| compound | case | method | remark | harmonic vibrational frequency of the band's lowest mode [cm⁻¹] | highest harmonic frequency in the band [cm⁻¹] |
|---|---|---|---|---|---|
| OH-terminated α-cristobalite SiO<sub>2</sub>(101) with 4.9 single Si-OH groups per nm² | band of the umbrella of CH3 bonded to N (4 modes per cell) at the reacting site after the step O-SiMe3* + SiH(NMe2)3 → O-SiH(NMe2)2* + SiMe3(NMe2) (earlier: SiMe3(NMe2) binds at O-H and loses NMe2 as HNMe2), 1.6 nm² surface cell | r2SCAN+rVV10 | such values missed their lab check in r2SCAN+rVV10; the product may have lower forms | 1430 | 1463 |